Calculated properties

Task: estimate the r2SCAN ΔSCF on r2SCAN+rVV10 geometries result for a surface Co atom (bonded to 7 Si, and to Al of the adsorbate; 0.6 Å below the adsorbate-free surface's top heavy atom) beside reacted AlMe2Cl (split into CH3AlCl (on Co and Si) and CH3 (on Si)) on clean CoSi2(111) surface with Si–Co–Si trilayer termination (areal coverage of 0.91 per square nanometer) (remark: its lab check passed, but had no case like this; other products may be lower).
Answer: Co 2p3/2 chemical shift referenced to the substrate's own Co 2p3/2 line -0.02 eV, ΔBE_initial(Co 2p3/2) vs. substrate peak 0.05 eV and final-state relaxation term in BE(Co 2p3/2) − BE(substrate Co 2p3/2) -0.07 eV

Task: estimate the scalar-relativistic CCSD(T) result for a pair of neutral As and Xe atoms in vacuum (lowest-energy state found, with respect to the isolated atoms) (remark: not checked against measurements).
Answer: interatomic potential energy U(r) at r = 1.4 Å 47.86 eV, interatomic potential energy U(r) at r = 1.5 Å 33.34 eV, interatomic potential energy U(r) at r = 1.6 Å 23.22 eV, interatomic potential energy U(r) at r = 1.8 Å 11.36 eV, interatomic potential energy U(r) at r = 2 Å 5.767 eV and interatomic potential energy U(r) at r = 2.2 Å 3.210 eV

Q: What does PBEsol on r2SCAN geometries give for the model's 2 O atoms bonded to two Ti and two Zr in the orthorhombic Hf0.5Zr0.5O2 in a stack of TiN(111)/o-Hf0.5Zr0.5O2/TiN(111) capacitor with 5.6 excess O atoms/nm² (remark: atoms' shifts narrowly missed their lab check; one small model of the interface; the oxide has a head-to-head domain wall; the shift's zero is unsure by a few tenths of an eV)?
A: The mean initial-state O 1s binding-energy shift (relative to the mean line 3 to 5.5 Å from the metal in the orthorhombic Hf0.5Zr0.5O2) is -0.59 eV, the lowest initial-state O 1s binding-energy shift (relative to the mean line 3 to 5.5 Å from the metal in the orthorhombic Hf0.5Zr0.5O2) is -0.68 eV and the highest initial-state O 1s binding-energy shift (relative to the mean line 3 to 5.5 Å from the metal in the orthorhombic Hf0.5Zr0.5O2) is -0.50 eV.

Q: What does HSE give for an N atom (bonded to 1 N at 1.55 Å and 2 Si at 1.69 to 1.78 Å; 0.0 Å from the defect's centre; 5.3 Å into the amorphous Si3N4 from the interface) at an N dangling bond (backed by two Si) (charge +1; 5.3 Å into the amorphous Si3N4 from the interface) in a stack of SiO2-on-Si3N4 structure (model no. 2) (remark: one small model of the interface)?
A: The net charge on N from ground-state IAO population analysis is -0.76 e.

Task: estimate the HSE06 ΔSCF on r2SCAN geometries result for a nitrogen vacancy neighboring a magnesium dopant on a gallium site (V_N–Mg_Ga) in gallium nitride (charge 0, atom: Ga with 3 N at 1.95 Å, 1.9 Å from the defect) (remark: such values missed their lab check, which had only other elements).
Answer: Ga 2p core-level shift relative to the perfect crystal 0.29 eV

Q: What does r²SCAN give for B bound to the Ta vacancy in tantalum nitride in No. 187 (remark: not checked against measurements)?
A: The log10 of the vacancy concentration per host atom required to trap 50% of the B at 100 °C is -55.6, the log10 of the vacancy concentration per host atom required to trap 50% of the B at 400 °C is -31.0 and the log10 of the vacancy concentration per host atom required to trap 50% of the B at 800 °C is -19.6.

Task: estimate the r²SCAN result for a phosphorus dopant on a carbon site neighboring a fluorine dopant on a carbon site (P_C–F_C) in 4H-silicon carbide in No. 186 (global-minimum configuration found for each charge state) (remark: not checked against measurements).
Answer: ε(+/0) − E_v 2.21 eV, pressure coefficient of ε(+1/0) − E_V 2 meV/GPa and d(E_C − E_T)/dp, +1/0 level 1 meV/GPa

Task: estimate the HSE result for O-site vacancy in amorphous quaternary In–Ga–Zn–O, In:Ga:Zn = 1:1:2 (N = 162 atoms, sample 8) (remark: a learned potential made the glass; not checked against measurements; corrected for the glass's own relaxation).
Answer: effective long-range hopping barrier with the deepest site as energy zero, charge +2 1.18 eV

Task: estimate the harmonic transition-state theory on optB88-vdW//rev-vdW-DF2 result for TiNF2* dissociation into TiF2* and N* on the N/Ti-terminated TiN(100) surface (remark: the same calculation in rev-vdW-DF2 missed its lab check on barriers).
Answer: log10 of the rate constant of the forward reaction in s⁻¹ at 200 °C -17.0, log10 of the rate constant of the forward reaction in s⁻¹ at 300 °C -11.7, log10 of the rate constant of the forward reaction in s⁻¹ at 400 °C -8.0 and log10 of the reverse rate constant in s⁻¹ at 300 °C, per site at unit coverages 10.8

Q: What does LC-ωPBE-D3(BJ)/SMD//B3LYP-D4 with no outer waters give for the aqueous conversion of [Hf(C2H3O2)(OH)(H2O)4]²⁺ (pentagonal bipyramidal, singlet, ligand bound by 2 carboxyl O) to [Hf(C2H3O2)(OH)(H2O)5]²⁺ (pentagonal bipyramidal, singlet, ligand bound by 1 carboxyl O) (balanced by liquid water; ligand, in any protonation state: acetate) (remark: not checked against measurements)?
A: The ΔG° at 25 °C is 18.4 kJ mol⁻¹.

Q: What does r2SCAN+rVV10 give for N-covered NiAl(110) at a coverage of 13.0 N atoms/nm², starting from the clean surface (0.92 nm² surface cell) (remark: a rebuilt layer, which a real surface needn't reach; from a provisional projection)?
A: The ICOHP before modification, averaged over the intact back bonds between Al and lifted surface Ni bound to 2 added N is -1.63 eV and the ICOHP on the modified surface averaged over the intact backbonds to Al neighbors of a raised surface Ni bearing 2 added N is -1.12 eV.

Task: estimate the LAK on r2SCAN geometries result for an In atom (bonded to 5 O; 3.29 Å from the defect) at interstitial H (charge -1; as a hydroxyl; nearest metals In at 2.6 Å, In at 2.7 Å, In at 2.7 Å, In at 3.2 Å and In at 3.2 Å) in In2O3 in the amorphous state (remark: such values missed their lab check, which had only other elements; a learned potential made the glass; it may ionize in a larger cell; metals trap two of the electrons, and in HSE06 such forms are almost never as stable as charge +1; includes a lasting rearrangement of the glass).
Answer: ¹¹⁵In nuclear quadrupole coupling constant (C_Q) 298 MHz

Task: estimate the r²SCAN result for fcc Cu(111) with 4.5 O atoms per nm², deposited at random and annealed (mean of 2 samples, 89 Å² surface cell).
Answer: average Cu–O bond length between deposited atoms and the substrate 1.90 Å

Task: estimate the detailed balance with unit sticking on optB88-vdW//rev-vdW-DF2 result for adsorbed MoBr3 on Mo(111) (remark: the same calculation in rev-vdW-DF2 missed its lab check on binding energies; some starts fell apart, so it may be short-lived).
Answer: log10 of the desorption rate constant in s⁻¹ at 200 °C -58.9, log10 of the desorption rate constant in s⁻¹ at 300 °C -45.5 and log10 of the desorption rate constant in s⁻¹ at 400 °C -36.1

Q: What does r²SCAN give for La_Hf in an MIM capacitor (monoclinic HfO2(010) dielectric, Mo(110) electrodes, 5.6 extra O/nm²) (in monoclinic HfO2, 5.3 Å from the outermost electrode layer at interface 1, site with 7 O nearest neighbours, areal density 9.4×10¹³ cm⁻²) (remark: one site in one model; not checked against measurements)?
A: The defect formation energy (DFE) at the electrode's E_F, w.r.t. La(dhcp) and Hf(hcp) is 1.12 eV.

Task: estimate the HSE result for H_i in a-In-Ga-Zn-O (In:Ga:Zn = 2:1:3) (remark: a learned potential made the glass; not checked against measurements; only 10 of 28 sites gave a value; in r2SCAN it would probably ionise first at some sites; a larger cell would probably lower r2SCAN's barrier at most sites).
Answer: std. dev. over sites of the lowest single-hop barrier, H from metal to hydroxyl, charge -1 0.32 eV